{"formula": "PMCA copper zinc tin sulphide", "xc": "mBEEF", "remark": "doubtful: it includes the strain energy of another functional's geometry", "energy relative to the I-4 phase [meV/atom]": 4.73}